Computed values

Formula & Symmetry & Method & Shear modulus [GPa] & Young's modulus [GPa] & Poisson ratio & Density [g/cm³] & Hydrostatic bulk modulus [GPa] & Universal anisotropy index \\
\hline
Ca$_3$Mg$_3$Zn$_8$ & Immm, #71 & r²SCAN & 29.1 & 73.4 & 0.26 & 4.23 & 51.0 & 0.86 \\
Y2Ag3Au & P4mm & r²SCAN & 33.5 & 89.0 & 0.33 & 9.14 & 86.8 & 1.0 \\
C$_{11}$H$_{14}$Cl$_2$O & P2$_1$, #4 & r²SCAN+rVV10 & 3.9 & 10.6 & 0.34 & 1.46 & 11.0 & 3.8 \\
Ga$_2$SiO$_4$F$_2$ & Pnma, #62 & r²SCAN & 89.6 & 224 & 0.25 & 4.83 & 149 & 0.18 \\
ordered Ge$_{0.125}$Si$_{0.875}$ & P-43m, #215 & r²SCAN & 67.3 & 163 & 0.21 & 2.73 & 93.9 & 0.24 \\
Pd4BiSb12 & Im-3 & r²SCAN+rVV10 & 27.4 & 74.1 & 0.35 & 8.13 & 83.1 & 0.47 \\
Y$_8$Si$_3$Te$_4$Se & R-3m, #166 & r²SCAN+rVV10 & 45.0 & 111 & 0.23 & 5.33 & 68.9 & 0.76 \\
Ti$_3$NbZn$_2$ & P4/mmm, #123 & r²SCAN & 43.3 & 115 & 0.33 & 6.24 & 111 & 2.4 \\
ordered W$_{0.25}$Mo$_{0.75}$ & Pm-3n, #223 & r²SCAN & 114 & 300 & 0.32 & 12.3 & 279 & 1.0 \\
ordered Sn$_3$AsTe$_{1.5}$Se$_{0.5}$ & C2/m, #12 & r²SCAN+rVV10 & 23.9 & 62.9 & 0.31 & 6.61 & 56.0 & 1.8 \\
LaPt2GeSi & P4/nmm & r²SCAN & 47.1 & 127 & 0.35 & 11.1 & 144 & 0.83 \\
Ti$_8$C$_4$O$_3$N & R-3m, #166 & r²SCAN & 165 & 405 & 0.23 & 5.15 & 251 & 0.01 \\
C$_{15}$H$_{12}$CdN$_4$O$_4$ & P-1, #2 & r²SCAN+rVV10 & 9.7 & 25.1 & 0.30 & 1.99 & 17.9 & 3.9 \\
Mn$_2$PdS$_4$ & Fd-3m, #227 & r²SCAN & 26.8 & 72.3 & 0.35 & 4.60 & 81.1 & 0.19 \\
BaIn$_2$Sb$_2$ & R-3m, #166 & r²SCAN+rVV10 & 22.8 & 57.6 & 0.26 & 5.74 & 40.0 & 1.2 \\
La3Ru2In3 & C2/m & r²SCAN & 31.0 & 80.6 & 0.30 & 7.74 & 66.7 & 1.1 \\